Computed values

Compound; Space group; System; Theory; Remark; Result
InGaZnO₄; P2/m; nearest-neighbor Oᵢ–Si_Ga pair, Ga and Zn ordered in rows, charge 0, spin 1/2, about C1 symmetry, nucleus: In with 6 O at 2.14 to 2.26 Å, 3.59 Å from the atom with the most spin; HSE06; "this charge is never the stable one; the sign means little, as η is near 1"; "quadrupole coupling eQVzz/h of ¹¹⁵In -174 MHz; field-gradient asymmetry η 0.93"
bixbyite In₂O₃; -; point defect V_In, charge 0, spin 1/2, on the In site with 6 O at a mean 2.19 Å, about C2 symmetry, nucleus: In with 6 O at 2.07 to 2.28 Å, 4.43 Å from the atom with the most spin, mean of 2 alike; r2SCAN on HSE06 geometries; -; "quadrupole coupling eQVzz/h of ¹¹⁵In 163 MHz; net spin on the atom (in its Voronoi cell) 0.000 electrons"